DFT results

Formula & Symmetry & System & Method & Remark & E$_{form}$ [eV] \\
\hline
orthorhombic Pt-Cu-Al compound Pt$_{2}$CuAl & No. 47 & neutral V$_{\mathrm{Cu}}$, under +1% of biaxial strain in the (100) plane ({110} on the underlying tetragonal axes), 32-atom cell, from the pure elements & PET-OMat-S (machine-learned potential) & - & 1.09 \\
rhombohedral Sb$_{2}$Se$_{2}$Te & No. 166 & neutral Se$_{\mathrm{Te}}$, 35-atom cell, from the pure elements & PET-OMat-S (machine-learned potential) & doubtful: it includes the strain energy of another functional's geometry & -0.47 \\
orthorhombic magnesium zinc oxide (Mg$_{3}$ZnO$_{4}$) & No. 65 & neutral V$_{\mathrm{Mg}}$ (site 1 of 2), 32-atom cell, from the pure elements & PBE & doubtful: it includes the strain energy of another functional's geometry & 7.28 \\
tetragonal Mg-Al compound MgAl$_{2}$ & No. 139 & neutral Al$_{\mathrm{Mg}}$, 27-atom cell, Mg-rich & RPBE & - & -0.05 \\
Co2NiAl3 & P-3m1 & neutral Ni vacancy, 36-atom cell, from the pure elements & r²SCAN+rVV10 & doubtful: it includes the strain energy of another functional's geometry & 2.13 \\
trigonal yttrium gallium aluminum nitride (YGaAl$_{2}$N$_{4}$) & No. 156 & neutral V$_{\mathrm{N}}$ (next to 3 Al and 1 Ga), 32-atom cell, from the pure elements & revPBE & doubtful: it includes the strain energy of another functional's geometry & 4.78 \\
tetragonal Na$_{2}$SeO & No. 123 & neutral V$_{\mathrm{Se}}$, 32-atom cell, from the pure elements & PBE+D3(BJ) & doubtful: it includes the strain energy of another functional's geometry & 0.52 \\
orthorhombic tungsten molybdenum nitride (WMoN$_{2}$) & No. 25 & neutral V$_{\mathrm{N}}$ (next to 2 Mo and 4 W), 32-atom cell, from the pure elements & PBE & - & -0.06 \\